DFT results

Ga2SiTe (P3m1, trigonal) by r²SCAN+rVV10 => theoretical band-gap energy 0.00 eV
Hf8N5 (P-4m2, tetragonal), +1.2% axial strain in the [001] direction by r2SCAN => density of states N(E) averaged over approximately EF ± 0.4 eV 0.414 states/eV per atom, uniaxial stress (tension positive) 3.436 GPa
BaAl2HfO6 (I-42m, tetragonal) by PBEsol => average volume per atom 10.7 Å³ per atom
GaS, two-dimensional structure, uniaxial strain εyy = +0.75%, y in-plane and ⊥ shortest lattice vector by PBE+SOC => theoretical minimum direct band gap 2.848 eV
BiS2 (C2/m, monoclinic), (001) in-plane biaxial strain of -2% by PBE+D3(BJ) => average volume per atom 22.7 Å³ per atom
SrLaGaO4 (I4mm, tetragonal), (100) in-plane biaxial strain of -1.5% by r2SCAN => average volume per atom 13.1 Å³ per atom
Ta2WC3 (P-3m1, trigonal) by PBE => density 14.67 g/cm³, average nearest-neighbor distance 2.216 Å, lattice parameter along the a axis 3.143 Å, length of lattice vector c 7.700 Å, mean bond length between the W site and its 6 nearest neighbours 2.202 Å
GeSSe (C2), C2 order by LDA => theoretical band-gap energy 1.61 eV
HfSi3O8 (R3m, rhombohedral) by HSE06@PBE => theoretical minimum direct band gap 6.164 eV
V2MoO8, two-dimensional structure by PBE => hole eff. mass (directional harmonic avg.) 6.017 m₀
Fe2Ta4S5Se5 (Cm, monoclinic), magnetic ordering: ferromagnetic by PBE+D3(BJ) => lattice parameter along the a axis 12.53 Å, lattice parameter b 3.304 Å, length of lattice vector c 15.37 Å, density 7.263 g/cm³, average nearest-neighbor distance 2.387 Å, lattice parameter β (conventional cell) 90.82 deg
Si4GeC3 (P-43m), -2% uniaxial strain along [111] by r2SCAN => average volume per atom 12.5 Å³ per atom
Al3Ga3N4Sb2 (P3m1, trigonal) by rVV10 => density 4.970 g/cm³, average nearest-neighbor distance 2.162 Å, lattice parameter along the a axis 3.194 Å, length of lattice vector c 22.30 Å, average distance from the Al site to the atoms in its nearest-neighbour shell 2.639 Å
WAsBr (P-6m2) by PBE+D3(BJ) => density of states N(E) averaged over approximately EF ± 0.4 eV 0.517 states/eV per atom, relative energy E_rel (reference: P63mc ordering) 150.3 meV atom⁻¹
ZrSi2GeO8 (P-1, triclinic), at p = 12 GPa by r2SCAN => average volume per atom 8.9 Å³ per atom
CdZnSc4O8 (F-43m) by PBE0 => theoretical band-gap energy 5.53 eV
Si3C (P3m1, trigonal) by r2SCAN => lattice parameter along the a axis 3.420 Å, length of lattice vector c 17.80 Å, density 2.659 g/cm³, average nearest-neighbor distance 2.040 Å, shortest Si nearest-neighbour distance 1.919 Å, longest center-to-vertex distance in the Si coordination polyhedron 2.351 Å
Li8MnO6 (R-3, rhombohedral), at p = 2.5 GPa by LAK => magnetization M 0.20 Bohr magnetons per atom
Ti3PtGe4 (Pm, monoclinic) by PET-OMAD-S (machine-learned potential) => E_form -0.54 eV/atom
Sn2V4C3Ge3 (P3m1, trigonal) by PBEsol (remark: doubtful: it includes the strain energy of another functional's geometry) => E_form 0.57 eV/atom
CsICl2 (R-3m), +4.5% shear strain between [0001] and [1-100] by PBE0@PBE => theoretical band-gap energy 4.02 eV
LaAlSi (I41md, tetragonal), lattice fixed to that of LaAlGe by PBE (remark: doubtful) => density of states N(E) averaged over approximately EF ± 0.2 eV 0.220 states/eV per atom
Ga4PAs3 (Amm2) by GFN1-xTB (tight binding) => average volume per atom 23.6 Å³ per atom
TiSi2 (Fm-3m) by LDA (remark: doubtful: the cell is unstable against strain in DFT) => C11 8.72 GPa, C12 148.6 GPa, C44 -55.88 GPa